First-principles data

1. Ge vacancy near the SiO<sub>2</sub>/Si<sub>0.75</sub>Ge<sub>0.25</sub>(110) interface (Si<sub>0.75</sub>Ge<sub>0.25</sub> strained to Si), 2.8 Å from interface 1 on the Si<sub>0.75</sub>Ge<sub>0.25</sub> side, site with 4 Si neighbors: TASK (remark: one site in one model; includes a wider rearrangement of the stack; not converged with the cell's size; the same calculation in HSE06 missed its lab check) 0/-1 trap level above the Si<sub>0.75</sub>Ge<sub>0.25</sub> valence band edge 0.36 eV
2. substitutional S on the Si sublattice with added H, near the interface of HfO<sub>2</sub>/SiO<sub>2</sub> on Si<sub>0.75</sub>Ge<sub>0.25</sub>(001) with the in-plane lattice constant of Si, 2.5 Å deep in Si<sub>0.75</sub>Ge<sub>0.25</sub>, from interface 1 at its top (001) face bordering SiO<sub>2</sub>: r²SCAN (remark: one site in one model; the same calculation in HSE06 missed its lab check) +1/0 trap level above the Si<sub>0.75</sub>Ge<sub>0.25</sub> valence band edge 0.41 eV
3. N on Si's site near the interface of pseudomorphic Si0.75Ge0.25 on Si(001), z = 7.2 Å into Si, with z = 0 at interface 1: r²SCAN (remark: one site in one model; one charge is only metastable; the same calculation in HSE06 missed its lab check) +1/0 trap level above the Si<sub>0.75</sub>Ge<sub>0.25</sub> valence band edge -0.08 eV